Calculated properties

Task: estimate the PBEsol result for a Sn atom occupying a Mn lattice site (Sn_Mn) in Br₅Li₂Mn [Cm] (1 in 4) (remark: doubtful: the moment doesn't fit the electron count, so bands are partly filled on this k-mesh).
Answer: theoretical largest gap near E_F 0.638 eV and theoretical HOMO-LUMO gap 0.000 eV

Task: estimate the mTASK result for a neutral Te vacancy (V_Te) (site 1 of 4) in Ga₈SSe₃Te₄ [P1] (32-atom cell).
Answer: theoretical largest gap near E_F 0.564 eV and theoretical HOMO-LUMO gap 0.564 eV